When the Hf-Ir-Zn compound Hf$_{3}$Ir$_{2}$Zn [P4/mmm] is calculated with r²SCAN, the number of 5d electrons per hafnium atom in filled states is 3.1, the band center ε_5d − E$_{F}$ of occupied Hf states is -3.22 eV, the number of 5d electrons per iridium atom in filled states is 8.0, the band center ε_5d − E$_{F}$ of occupied Ir states is -3.65 eV, the number of 3d electrons per zinc atom in filled states is 9.9 and the band center ε_3d − E$_{F}$ of occupied Zn states is -7.72 eV. We ran r²SCAN on ZnSn(SO$_{4}$)$_{3}$ [R3c] and found that its number of 3p electrons per sulfur atom in filled states is 1.2, its DOS-weighted average of E − E$_{VBM}$ over occupied S 3p states is -6.22 eV, its number of 2p electrons per oxygen atom in filled states is 4.9 and its DOS-weighted average of E − E$_{VBM}$ over occupied O 2p states is -2.98 eV. When the Hf-Ti-Al compound HfTi$_{4}$Al [Cmmm] is calculated with r²SCAN, the number of 5d electrons per hafnium atom in filled states is 3.3, the band center ε_5d − E$_{F}$ of occupied Hf states is -1.71 eV, the number of 3d electrons per titanium atom in filled states is 2.9, the band center ε_3d − E$_{F}$ of occupied Ti states is -1.28 eV, the number of 3p electrons per aluminum atom in filled states is 2.6 and the band center ε_3p − E$_{F}$ of occupied Al states is -2.52 eV. We ran r²SCAN on zirconium manganese germanide (ZrMnGe) [Pnma] and found that its number of 4d electrons per zirconium atom in filled states is 3.2, its band center ε_4d − E$_{F}$ of occupied Zr states is -2.14 eV, its number of 3d electrons per manganese atom in filled states is 5.6, its band center ε_3d − E$_{F}$ of occupied Mn states is -2.99 eV, its number of 4s electrons per germanium atom in filled states is 1.4 and its band center ε_4s − E$_{F}$ of occupied Ge states is -9.46 eV.